Calculated properties

We ran DFT (r2SCAN) on a suspended (100)-oriented film, 0.51 nm in thickness, of AlSc in #221 (3 atomic layers, both faces Al-terminated) (remark: not checked against measurements) and found that its per-atom excess energy E_exc vs. bulk (0 K, extra atoms vs. Al metal) is 0.632 eV per atom and its excess energy per unit nominal surface area at 0 K with metallic aluminum as the reference for surplus atoms is 1.33 J/m2.
We ran r2SCAN ΔSCF on r2SCAN+rVV10 geometries on an O atom (in C9H17N2O3Zr; bonded to 2 O) of the adsorbed product of the step O-Zr(C5H5)(NMe2)2* + O3 → O-Zr(NMe2)2(C5H5O3)* (earlier: ZrCp(NMe2)3 binds at O-H and loses NMe2 as HNMe2) on OH-terminated α-cristobalite SiO2(101) bearing 4.9 single Si–OH groups per square nanometer (coverage 0.61 per nm²) (remark: not checked against measurements; the product may have lower forms; less sure, as electrons probably drifted into a level that the hole pulls down) and found that its oxygen 1s core-level binding-energy shift relative to O bonded to 2 O in gaseous O3 is -7.20 eV and its final-state (screening) contribution to the O 1s core-level binding-energy shift relative to O bonded to 2 O in gaseous O3 is -2.99 eV.
We ran HSE06 ΔSCF on r2SCAN+rVV10 geometries on a surface Hf atom (bonded to 7 O and F; 5.5 Å below the adsorbate-free surface's top heavy atom) beside intact adsorbed AlMe3 on fluorinated monoclinic HfO2(-111), with 18.3 F per nm² (coverage 0.76 per nm²) (remark: its lab check passed, but had no case like this; the surface is metastable, as it has a lower form; partly dissociated, with a bond stretched by over 18%; its calibration, in a metal, may not carry over; at best metastable, as a reacted form is lower; a bond of the surface opens; less sure for a transition metal in a compound) and found that its Hf 4f7/2 binding energy (referenced to the vacuum level of the adsorbate-free surface, calibrated to one measured line) is 23.94 eV.
When the Y_Al–Ga_Al pair in alpha-aluminum oxide in #167 (charge +1, spin 1/2, about C1 symmetry, nucleus: Al with 6 O at 1.83 to 1.95 Å, 1.93 Å from the atom with the most spin) is calculated with hybrid DFT (HSE06) (remark: the isotropic part lacks core polarization), the principal ²⁷Al hyperfine coupling of smallest magnitude is -13.9 MHz, the ²⁷Al principal hyperfine constant A_ii (middle in magnitude) is -17.5 MHz and the aluminum-27 A-tensor principal value with the largest magnitude is -17.6 MHz.
We ran harmonic transition-state theory on RPBE//rev-vdW-DF2 on SiH2Cl2* → SiH2Cl* + Cl* on Si-terminated NbSi2(10-12) with 13.7 Si/nm² preadsorbed (1.53 nm² cell) (remark: the surface itself rearranges; the layer has a lower arrangement that the search missed) and found that its log10(k_rev/s⁻¹) at 300 °C, per site at unit coverages is -4.6.
When C on P's site next to interstitial H in zinc-blende InP in F-43m (in its lowest form at each charge) is calculated with DFT (r2SCAN), the relaxation volume in charge state 0 is -7.5 Å^3, the dE_f/dε for biaxial strain in the (001) plane, tension positive, q = 0 is 29 meV/%, the strain sensitivity of the defect formation energy under [110] uniaxial tensile stress, signed minimum over orientations (q = 0) is -1 meV/% and the strain derivative of the defect formation energy for uniaxial stress along [110] (tensile strain positive), charge state 0, maximum over defect orientations is 29 meV/%.
When H2O adsorbate on Ru(10-15) predosed with 1.2 dmbd per square nanometre (1.69 nm² cell, dmbd: 2,3-dimethylbutadiene) is calculated with rev-vdW-DF2, the Bader charge on the adsorbate (net) is 0.00 e, the adsorbate-induced work function change is -0.02 eV and the maximum harmonic vibrational wavenumber of the adsorbate is 3490 cm⁻¹.
We ran LAK with a full core hole on r2SCAN geometries on the mean spectrum of 64 random O atoms in InGaZnO4 (amorphous, quench rate = 270 K/ps) (defect-free, 1 eV broadening, energy scale calibrated to ZnO's measured peak) (remark: such values missed their lab check; a learned potential made the glass) and found that its leading-edge position of the O K-edge XAS at σ_abs = 0.25 Mb is 531.85 eV, its center of gravity of the O K-edge absorption from 528 to 548 eV is 538.46 eV and its oxygen K-shell absorption peak energy E_p (only peak) is 534.3 eV.
We ran DFT (PBEsol) on La- and Ta-codoped o-Hf0.5Zr0.5O2 (Pca2₁), La at 6.25% and Ta at 6.25% of the cation sublattice ((001) film at +2% biaxial strain, one quasi-random Hf14Zr14La2Ta2O64 cell, single domain, axis 1 the long one and 3 along the polarization as counted from fluorite) (remark: not checked against measurements) and found that its C44 is 75 GPa, its C55 is 55 GPa and its C66 is 90 GPa.
When the H_i–V_In pair in CuAu-type In0.5Ga0.5As (In and Ga in alternate (001) planes (the real alloy is mostly random), charge -2, Cs symmetry, local vibrational mode: the 2nd highest of 3, a bend or wag of H across its bond to As) is calculated with DFT (r2SCAN), the harmonic vibrational frequency is 580 cm⁻¹, the harmonic frequency calculated in the 64-atom host supercell with one k-point is 583 cm⁻¹ and the ω_harm (defect H → D) is 416 cm⁻¹.
When a Ga2S3 monolayer in the α-In2Se3 structural family (at -1% biaxial strain, uniform polarization reversal at fixed lattice, starting with the fourfold metal below and sixfold above, s is the path length over all atoms) is calculated with r2SCAN+rVV10 (remark: not checked against measurements), the E(s) − E(0) at s = 0.3 Å is 8.4 meV per 5-atom cell, the E(s) − E(0) at s = 0.58 Å is 27.9 meV per 5-atom cell, the E(s) − E(0) at s = 0.86 Å is 56.4 meV per 5-atom cell, the E(s) − E(0) at s = 1.14 Å is 83.8 meV per 5-atom cell, the E(s) − E(0) at s = 1.42 Å is 102.2 meV per 5-atom cell and the E(s) − E(0) at s = 1.69 Å is 109.4 meV per 5-atom cell.
We ran r2SCAN ΔSCF on r2SCAN+rVV10 geometries on a surface Sn atom (bonded to 5 O, and to F of the adsorbate; 1.4 Å below the adsorbate-free surface's top heavy atom) beside reacted MoF6 (split into F5Mo (on O and Sn) and F (on Sn)) on bare rutile SnO2(110) (coverage 0.78 per nm²) (remark: its lab check passed, but had no case like this; its calibration, in a metal, may not carry over; other products may be lower) and found that its Sn 3d5/2 binding energy (referenced to the vacuum level of the adsorbate-free surface, calibrated to one measured line) is 493.07 eV.
When a Ga atom (bonded to 5 O; 3.06 Å from the defect) at interstitial H (charge -1; as H on metal; nearest metals In at 1.8 Å, Ga at 2.5 Å, Zn at 2.7 Å, In at 3.0 Å and Ga at 3.1 Å) in amorphous In-Ga-Zn oxide (In:Ga:Zn = 3:2:1) is calculated with LAK on r2SCAN geometries (remark: such values missed their lab check; a learned potential made the glass; usually not the lowest form at this charge), the C_Q(⁷¹Ga) is 26.3 MHz.
We ran r2SCAN+rVV10 on a freestanding Hf0.5Zr0.5O2 membrane with (100) faces and 6 cation layers, derived from the antipolar orthorhombic Pbca polymorph (indexed on a 10.0 × 5.2 × 5.1 Å cell, Hf and Zr in alternate planes, with 1 × (3 O replaced by 2 N) on each face per 27 Å² cell) (remark: not checked against measurements; the k-mesh can miss a band edge) and found that its electron affinity (EA) from the bulk conduction band minimum, higher-vacuum-level face is 3.02 eV and its electron affinity E_vac − E_C (bulk E_C, lower of the two faces' vacuum levels) is 1.68 eV.
We ran B3LYP-D4/C-PCM on the first transition state in the aqueous cleavage of the Zr-O bond of Zr(OH)3-OSi(OH)3 (a cluster model of a silicate of Zr) by F⁻ (3 further explicit waters, etchant at 1 mol/L, a path on which the metal first binds the new group; at this point: Zr-F forms and Zr-O breaks) and found that its interatomic distance r(Zr-O) for the bond to the departing group is 2.055 Å, its unsigned wavenumber of the imaginary mode is 51 cm⁻¹, its length of the forming Zr–F bond is 2.768 Å and its bond angle between the attacking and departing groups is 75 deg.
When the aqueous-phase attack of the OH⁻ ion that cleaves the Si–N bond of SiF3-NHSiH3 (a cluster representing silicon nitride) (2 further explicit waters, etchant at 1 mol/L, associative path) is calculated with LC-ωPBE-D3(BJ)/SMD//B3LYP-D4 (remark: this method missed its lab check), the ΔG of the reactant complex vs. separated reactants (25 °C) is 2.5 kJ mol⁻¹, the relative Gibbs energy of TS1 (Si-O bond forming and H transfer, 25 °C, separated reactants taken as zero) is 25.1 kJ mol⁻¹, the free-energy difference at 25 °C (first intermediate, an adduct, minus separated reactants) is -83.5 kJ mol⁻¹, the relative Gibbs energy of TS2 (hydrogen transfer, 25 °C, separated reactants as zero) is -25.7 kJ mol⁻¹, the G(INT2, adduct) − G(separated reactants) at 25 °C is -27.5 kJ mol⁻¹ and the ΔG of the product complex vs. separated reactants (25 °C) is -102.8 kJ mol⁻¹.
When In on Al's site near the interface of amorphous Al2O3 on amorphous InGa3Zn2O8 (5.2 Å into the amorphous Al2O3 from interface 1, at a site bonded to 6 O, Fermi level at the VBM of amorphous InGa3Zn2O8, against tetragonal In and fcc Al) is calculated with hybrid DFT (HSE06) (remark: one site in one model; a hybrid's energy for a metal is a doubtful reference; not checked against measurements), the formation energy of the 0 charge state is 4.91 eV.
When COOH* on hfac-precovered Rh(211) (1.7 hfac/nm²) (1.78 nm² cell, hfac: hexafluoroacetylacetonate) is calculated with optB88-vdW//rev-vdW-DF2 (remark: the same calculation in rev-vdW-DF2 missed its lab check on clean surfaces; the layer has a lower arrangement that the search missed; the search may have missed a lower arrangement of the layer; the clean surface's cell may differ in width), the E_ads − E_ads(clean surface), positive if weaker is -0.28 eV.
We ran HSE06 on r2SCAN geometries on an In atom (bonded to 5 O; to 4 O without the defect; 3.89 Å from the defect) at an O vacancy (charge +2; the missing O was bonded to 2 In, 1 Ga and 1 Zn; nearest metals Ga at 1.6 Å, Zn at 2.1 Å, In at 2.6 Å, In at 2.8 Å and Zn at 3.4 Å) in amorphous In-Ga-Zn oxide (In:Ga:Zn = 2:1:2) (remark: such values missed their lab check, which had only other elements; a learned potential made the glass) and found that its ¹¹⁵In C_Q is -383 MHz.
We ran r2SCAN-D4//ωB97X-D3(BJ) on the gas-phase protolysis SiH(CH3)3 + PH3 → CH3SiH(CH3)PH2 + CH4 and found that its Δ_rH(298 K) is -25.6 kJ mol⁻¹.
When N_O point defect close to the interface of amorphous Al2O3 on amorphous In3GaZn2O8 (0.1 Å into the amorphous In3GaZn2O8 from interface 1) is calculated with HISS (remark: one site in one model; shallow levels aren't counted; includes a wider rearrangement of the stack; a more oxidized form may be more stable; its depth differs with its charge), the lowest-formation-energy charge state with the Fermi level at the valence band edge of amorphous In3GaZn2O8 is 5 e and the stable charge state at the CBM of amorphous In3GaZn2O8 is -1 e.
When an O atom (bonded to 1 Ga and 3 Zn; 3.30 Å from the defect) at an O vacancy holding two H (charge 0; as two H on metals; the missing O was bonded to 4 Zn; nearest metals Zn at 1.6 Å, Zn at 1.8 Å, Zn at 2.3 Å, Zn at 2.6 Å and Zn at 3.4 Å) in non-crystalline Ga-Zn oxide of metal composition Ga:Zn = 1:2 is calculated with LAK on r2SCAN geometries (remark: such values missed their lab check; a learned potential made the glass), the C_Q(¹⁷O) is 2.53 MHz.
When Si–Ge bond oxidation in SiH2(GeH3)-GeH3 (SiGe cluster model) by aqueous H2O2 (4 further explicit waters, etchant at 1 mol/L, one-step oxidation) is calculated with ωB97M-V/C-PCM//B3LYP-D4 (remark: this method missed its lab check; the change with temperature is unreliable; ωB97M-V's barriers for Ge and SiGe are far above those from measured etch rates), the log10 of the Eyring rate constant per bond (s⁻¹) at 80 °C and 1 M etchant is -9.6.
When the reaction Y* + SnCl4(g) → [1 Sn in Y's place, with 1 Cl adsorbed]* + YCl3(g) at a top Y atom (originally bonded to 5 O) on bare bixbyite Y2O3(111) (1.94 nm² cell) is calculated with r2SCAN+rVV10 (remark: not checked against measurements), the energy change of the conversion reaction is -0.70 eV.
We ran hybrid DFT (HSE06) on the Sb_Zr defect in m-zirconium dioxide (net spin 1 μB at charge 0 and 0 μB at charge -1) (remark: one charge is never the lowest (negative U); the host also self-traps holes; such barriers missed their lab check, and real ones can be far lower) and found that its classical hole capture barrier at charge -1 from the configuration coordinate diagram is 0.84 eV and its hole capture barrier from Marcus theory (initial charge state -1) is 0.59 eV.
We ran harmonic transition-state theory on optB88-vdW//rev-vdW-DF2 on the reaction Ni(iPr-amd)2* → Ni(CH3CH(CH2)NC(CH3)NCH(CH3)CH3)(iPr-amd)* + H* on Al/Ni-terminated NiAl(110) precovered with 12.2 Al per nm² (1.64 nm² cell, iPr-amd: N,N'-diisopropylacetamidinate) (remark: the same calculation in rev-vdW-DF2 missed its lab check on clean surfaces' barriers; the surface itself rearranges; may be too fast, as any rise to the separated fragments isn't counted) and found that its 200 °C forward rate constant, log10(k/s⁻¹) is 0.5, its 300 °C forward rate constant, log10(k/s⁻¹) is 2.7, its 400 °C forward rate constant, log10(k/s⁻¹) is 4.2 and its log10 of the reactive uptake coefficient per gas-surface collision at T = 300 °C is 0.0.
When the W_Al defect in 2H-aluminum nitride (charge -1, spin 2, about Cs symmetry, nucleus: N with 3 Al at 1.83 to 1.86 Å and 1 W at 2.16 Å, 2.16 Å from the atom with the most spin, mean of 2 alike) is calculated with DD-PBE0 on HSE06 geometries (remark: sensitive to the k-mesh), the ¹⁴N Fermi contact hyperfine constant is 2.99 MHz, the dipolar hyperfine coupling T of ¹⁴N (A∥ = A_iso + 2T) is -0.44 MHz and the Voronoi spin population of the atom is 0.156 electrons.
When an O atom (bonded to 2 In and 1 Ga; 2.76 Å from the defect) at interstitial H (charge -1; as H on metal; nearest metals Ga at 1.5 Å, Ga at 1.7 Å, Ga at 2.9 Å, In at 3.0 Å and In at 3.3 Å) in non-crystalline In-Ga oxide of metal composition In:Ga = 1:1 is calculated with LAK on r2SCAN geometries (remark: such values missed their lab check; a learned potential made the glass; usually not the lowest form at this charge), the C_Q(¹⁷O) is 5.97 MHz.
We ran transition-state theory on PBEsol on one Co atom coadsorbed with 0.25 monolayer of Cl on Ir(111) (remark: not checked against measurements; a lower route may have been missed; it has partly or wholly broken a bond of the surface; the added element's arrangement is assumed; the prefactor is assumed, and may be tenfold off) and found that its Γ_hop per path in the easiest direction at 25 °C is 2600 s⁻¹, its Γ_hop per path in the easiest direction at 100 °C is 250000 s⁻¹, its Γ_hop per path in the easiest direction at 250 °C is 4.9e+07 s⁻¹ and its Γ_hop per path in the easiest direction at 400 °C is 9.8e+08 s⁻¹.
When the Y_Ge–N_O pair in alpha-quartz germania in #152 (in its lowest form at each charge) is calculated with hybrid DFT (HSE06) (remark: the pair may not be bound; the supercell may bias an open shell's anisotropy; not checked against measurements), the ΔE_f (q = -1, E_F = E_VBM) at a hydrostatic volume change ΔV/V_0 = -1.5% is 96 meV, the ΔE_f (q = -1, E_F = E_VBM) at a hydrostatic volume change ΔV/V_0 = +1.5% is -102 meV, the formation enthalpy change of the defect in charge state -1 with +2% equibiaxial strain in the (001) plane, Fermi energy at the valence-band edge is -233 meV, the ΔE_form (-1% strain, uniaxial stress ∥ [100], q = -1, E_F at VBM, most stable orientation) is -13 meV and the ΔE_form (+1% strain, uniaxial stress ∥ [100], q = -1, E_F at VBM, most stable orientation) is -75 meV.
When the reaction (CH3)3CNH2* → CH3C(CH2)(CH3)NH2* + H* on Mo(110) precovered with 2.7 CH2CHCH2 per nm² (1.12 nm² cell) is calculated with r2SCAN+rVV10//rev-vdW-DF2 (remark: the same calculation in rev-vdW-DF2 missed its lab check on clean surfaces' barriers), the activation energy (E_a) relative to the adsorbed reactant state is 0.62 eV and the E_TS(covered) − E_TS(clean), both relative to the gas phase is 0.45 eV.
We ran transition-state theory on HSE06-D3(BJ)//r2SCAN+rVV10 on the etch step (*Ge)(*Si)(*SiH)GeH + HF(g) → (*Si)(*SiH)GeHF + *GeH (HF breaking the Ge-Ge back bond) on H-terminated Si0.5Ge0.5(100)-(2×1) with one H per dimer atom (at the Ge that starts bonded to H at 1.54, Si at 2.40, Si at 2.46 and Ge at 2.44 Å, whose 2.44 Å bond breaks, 1.22 nm² cell) (remark: r2SCAN+rVV10 missed its lab check on barriers; one random arrangement of the alloy) and found that its log10 reaction rate (s⁻¹ per free site, from gas, 1 Torr, 25 °C) is -24.5, its log10 reaction rate (s⁻¹ per free site, from gas, 1 Torr, 250 °C) is -12.6, its log10 reaction rate (s⁻¹ per free site, from gas, 1 Torr, 600 °C) is -6.2, its log10 of the rate constant in s⁻¹ for passage from the adsorbed state through the TS at 25 °C is -18.4 and its log10 of the rate constant in s⁻¹ for passage from the adsorbed state through the TS at 250 °C is -5.4.